breakdown of CoH(PF3) already adsorbed on cobalt (0001) into CoH* and PF3* by rev-vdW-DF2 => Co–F distance in the transition state, breaking bond 3.43 Å, modulus of the imaginary harmonic frequency of the transition structure on a rigid slab 78 cm⁻¹, net Bader charge of the adsorbate at the transition state -0.29 e, ZPE correction to E_a,fwd -0.01 eV